Simulation summary

Calculations on the 12 O atoms (those within 4 Å of the defect) at an O vacancy (charge +2; the missing O was bonded to 1 In, 1 Ga and 2 Zn; nearest metals Zn at 2.2 Å, Zn at 2.4 Å, Ga at 2.5 Å, In at 2.6 Å and Ga at 3.5 Å) in InGaZnO4 in the amorphous state with r2SCAN (remark: not checked against measurements; a learned potential made the glass; without the cell's charged background, about 0.2 eV higher per unit of positive charge) yield a mean initial-state O 1s core-level shift (CLS) in binding energy vs. the same atoms without the defect of 0.18 eV.

With r2SCAN, we obtain for the 13 O atoms (those within 4 Å of the defect) at an O vacancy holding one H (charge +1; as H on metal; the missing O was bonded to 3 Ga; nearest metals Ga at 1.6 Å, Ga at 2.8 Å, Ga at 3.0 Å, Ga at 3.1 Å and Ga at 3.3 Å) in Ga2O3 in the amorphous state (remark: not checked against measurements; a learned potential made the glass; without the cell's charged background, about 0.2 eV higher per unit of positive charge) a mean initial-state O 1s core-level shift (CLS) in binding energy vs. the same atoms without the defect of 0.16 eV.